Calculated properties

isolated Mn adatom on clean, distorted cubic TaN(100) by transition-state theory on r2SCAN+rVV10 with rev-vdW-DF2's prefactor (remark: this method missed its lab check on barriers; the slab's magnetism may be an artefact; a soft, vacancy-free slab, unlike the real crystal) => Γ_hop per path in the easiest direction at 25 °C 1.1e+07 s⁻¹, Γ_hop per path in the easiest direction at 100 °C 1.3e+08 s⁻¹, Γ_hop per path in the easiest direction at 250 °C 2.1e+09 s⁻¹, Γ_hop per path in the easiest direction at 400 °C 9.8e+09 s⁻¹
a single Al adatom on bare CoSi2(111), ending in a Si-Co-Si trilayer by transition-state theory on r2SCAN+rVV10 (remark: this method missed its lab check on barriers) => Γ_hop per path in the easiest direction at 25 °C 2.7e-06 s⁻¹, Γ_hop per path in the easiest direction at 100 °C 0.015 s⁻¹, Γ_hop per path in the easiest direction at 250 °C 270 s⁻¹, Γ_hop per path in the easiest direction at 400 °C 61000 s⁻¹
Ni/Cu(100) (single adatom, 3% biaxial compression) by transition-state theory on PBEsol with r2SCAN+rVV10's prefactor (remark: not checked against measurements) => Γ_hop per path in the easiest direction at 25 °C 0.48 s⁻¹, Γ_hop per path in the easiest direction at 100 °C 180 s⁻¹, Γ_hop per path in the easiest direction at 250 °C 160000 s⁻¹, Γ_hop per path in the easiest direction at 400 °C 6.9e+06 s⁻¹
single Na adatom on one-layer MoS₂ by transition-state theory on PBEsol with r2SCAN+rVV10's prefactor (remark: the same calculation in r2SCAN+rVV10 missed its lab check on barriers; only a scale, as the barrier is under 3 kT) => Γ_hop per path in the easiest direction at 25 °C 1.5e+11 s⁻¹, Γ_hop per path in the easiest direction at 100 °C 2.6e+11 s⁻¹, Γ_hop per path in the easiest direction at 250 °C 4.9e+11 s⁻¹, Γ_hop per path in the easiest direction at 400 °C 7.1e+11 s⁻¹
one adsorbed H atom on an Mg(0001) substrate by transition-state theory on r2SCAN+rVV10 (remark: this method missed its lab check on barriers) => Γ_hop per path in the easiest direction at 25 °C 3.8e+09 s⁻¹, Γ_hop per path in the easiest direction at 100 °C 2e+10 s⁻¹, Γ_hop per path in the easiest direction at 250 °C 1.3e+11 s⁻¹, Γ_hop per path in the easiest direction at 400 °C 3.8e+11 s⁻¹
one adsorbed Sn atom on an W(100) substrate by transition-state theory on RPBE with r2SCAN+rVV10's prefactor (remark: the same calculation in r2SCAN+rVV10 missed its lab check on barriers) => Γ_hop per path in the easiest direction at 25 °C 2.4e-05 s⁻¹, Γ_hop per path in the easiest direction at 100 °C 0.072 s⁻¹, Γ_hop per path in the easiest direction at 250 °C 650 s⁻¹, Γ_hop per path in the easiest direction at 400 °C 100000 s⁻¹
a single C adatom on bare NiSi(010), in the setting Pnma, whose b is the shortest axis by transition-state theory on rev-vdW-DF2 with r2SCAN+rVV10's prefactor (remark: the same calculation in r2SCAN+rVV10 missed its lab check on barriers; probably depends on the cell's size; the thin slab distorts; the surface is metastable, as it has a lower form) => Γ_hop per path in the easiest direction at 25 °C 1.2e-05 s⁻¹, Γ_hop per path in the easiest direction at 100 °C 0.055 s⁻¹, Γ_hop per path in the easiest direction at 250 °C 800 s⁻¹, Γ_hop per path in the easiest direction at 400 °C 170000 s⁻¹
a single Ga adatom on bare AlN(10-10) by transition-state theory on r2SCAN+rVV10 (remark: this method missed its lab check on barriers) => Γ_hop per path in the easiest direction at 25 °C 7.9e+08 s⁻¹, Γ_hop per path in the easiest direction at 100 °C 3.8e+09 s⁻¹, Γ_hop per path in the easiest direction at 250 °C 2.3e+10 s⁻¹, Γ_hop per path in the easiest direction at 400 °C 6.4e+10 s⁻¹
single Au adatom on bare rutile TiO2(110) by transition-state theory on r2SCAN+rVV10 (remark: this method missed its lab check on barriers; depends on the slab's thickness) => Γ_hop per path in the easiest direction at 25 °C 3.7e+08 s⁻¹, Γ_hop per path in the easiest direction at 100 °C 2.1e+09 s⁻¹, Γ_hop per path in the easiest direction at 250 °C 1.5e+10 s⁻¹, Γ_hop per path in the easiest direction at 400 °C 4.4e+10 s⁻¹